{"compound": "gas-phase dissociative electron attachment e⁻ + TeMePh → TeMe + Ph⁻", "method": "B2GP-PLYP-D3(BJ)//ωB97X-D3(BJ)", "remark": "not checked against measurements", "Eth (thermochemical, 0 K) [eV]": 1.67}
{"compound": "SiO2 on Si(111)", "system": "O atom (bonded to 2 Si at 1.63 to 1.64 Å with an angle of 150°; 0.0 Å from the defect's centre; 4.2 Å into the amorphous SiO2 from the interface) at an O dangling bond (backed by one Si) (charge 0; spin moment 1 μB; 4.2 Å into the amorphous SiO2 from the interface) in a stack", "method": "HSE06 ΔSCF", "remark": "atoms' shifts narrowly missed their lab check; one small model of the interface; the mean of any spin-split line; atoms move off their sites; the defect has rebonded away from its first site", "O 1s binding energy shift with respect to the same atom without the defect [eV]": -0.53}
{"compound": "Q³ α-cristobalite SiO₂(101) surface (4.9 SiOH nm⁻²)", "system": "band of the O-H stretch of weakly hydrogen-bonded OH bonded to Si (the higher in wavenumber of 2 such; 2 modes per cell) at the reacting site before the step O-H* + SiMe3(NMe2) → O-SiMe3* + HNMe2, A_cell = 1.6 nm²", "method": "rev-vdW-DF2", "remark": "not checked against measurements", "IR intensity per cell with the field normal to the surface [km/mol]": 5.0}
{"compound": "the reaction Ru(PF3)5* → Ru(PF3)4* + PF3* on Ru(0001) precovered with 7.5 H per nm²", "system": "1.59 nm² cell", "method": "harmonic transition-state theory on RPBE//rev-vdW-DF2", "remark": "the barrier may be too high, as the path starts above the reactants' lowest state; no saddle was found on the path; may be too fast, as any rise to the separated fragments isn't counted", "base-10 logarithm of the reaction probability per incident gas molecule at 300 °C, if not blocked by the layer": -31.9}
{"compound": "ferroelectric orthorhombic HfO₂", "system": "scandium substituting for hafnium, charge 0, spin 1/2, about C1 symmetry, nucleus: Hf with 7 O at 2.03 to 2.25 Å, 2.25 Å from the atom with the most spin", "method": "HSE06", "remark": "a lower, rearranged state exists; the electron may be partly the host's own; the isotropic part lacks core polarization", "principal component of A(¹⁷⁷Hf) with the smallest absolute value [MHz]": -13.5, "¹⁷⁷Hf principal hyperfine coupling constant (middle by magnitude) [MHz]": -14.6, "principal component of A(¹⁷⁷Hf) with the largest absolute value [MHz]": -16.2}
{"compound": "atomic B at the Si-terminated tetragonal WSi₂(112) surface", "system": "most favorable site, 1.2 B atoms nm⁻²", "method": "rev-vdW-DF2", "remark": "metastable, as a structure with a displaced host atom lies lower", "lowest of the three vibrational frequencies of B (host atoms fixed) [cm-1]": 403, "frequency ν of the second stiffest of the three localized B modes with the host held fixed [cm-1]": 510, "highest of the three B normal-mode frequencies in a rigid host [cm-1]": 721}
{"compound": "splitting of surface-bound SiH₂I₂ into adsorbed SiH₂I and one iodine adatom on the silicon-terminated (112) face of tetragonal MoSi₂ precovered with 8.1 chlorine atoms per square nanometer", "system": "lateral cell area: 1.24 nm²", "method": "optB88-vdW//rev-vdW-DF2", "remark": "the same calculation in rev-vdW-DF2 missed its lab check on clean surfaces' barriers; the surface itself rearranges; the layer has a lower arrangement that the search missed; the layer rearranges into a higher form than its reference, and a lower one may exist; may include a further rebuilding of the surface; the barrier may be too low, as DFT didn't follow the whole path", "energy barrier for the surface reaction from the adsorbed initial state [eV]": 2.29}
{"compound": "polar orthorhombic (Pca21) Hf₀.₅Zr₀.₅O₂", "system": "film constrained in plane to the (101) net of the polar phase, biaxially strained by +2%, own lowest-energy orientation, alloy modeled by one Hf₁₆Zr₁₆O₆₄ SQS", "method": "PBEsol", "remark": "not checked against measurements", "energy above the polar Pca2_1 film [meV per formula unit]": 0.0}
{"compound": "amorphous In-Zn-O with In:Zn = 1:3", "system": "O atom (bonded to 1 In and 3 Zn; 3.07 Å from the defect) at an O vacancy (charge 0; the missing O was bonded to 1 In and 3 Zn; nearest metals Zn at 1.8 Å, Zn at 1.9 Å, In at 2.2 Å, Zn at 2.8 Å and Zn at 3.4 Å)", "method": "HSE06 on r²SCAN geometries", "remark": "such values missed their lab check; a learned potential made the glass", "C_Q(¹⁷O) [MHz]": 2.89}
{"compound": "Rh", "space_group": "Fm-3m", "system": "(5 5 -1) surface, unreconstructed, vicinal to (110)", "method": "LDA on rescaled PBEsol geometries", "remark": "not checked against measurements", "work function Φ [eV]": 5.04}
{"compound": "amorphous In-Zn-O with In:Zn = 2:1", "system": "O atom (bonded to 2 In and 2 Zn at 2.05 to 2.15 Å), defect-free, melt-quenched sample 4", "method": "LAK on r²SCAN geometries", "remark": "such values missed their lab check; a learned potential made the glass", "C_Q(¹⁷O) [MHz]": -1.78}
{"compound": "a Ge dangling bond (backed by three O) near the interface of GeO2 on Ge(001)", "system": "3.7 Å into the amorphous GeO2 from interface 2, total charge 0, reaction: Ge-H + HCl → Ge-Cl + H2", "method": "HISS", "remark": "one path at one site in one model; the reactants have a lower arrangement; not checked against measurements", "initial-state energy EIS referenced to the isolated neutral passivated dangling bond and HCl(g) [eV]": -0.01}